Q: What does r2SCAN give for monoclinic Mn2Fe3 intermetallic [C2/c]?
A: The volume per atom is 13 Å³/atom.

Task: estimate the r2SCAN result for cubic copper cadmium oxide (Cu6CdO8) [Fm-3m].
Answer: volume per atom 13 Å³/atom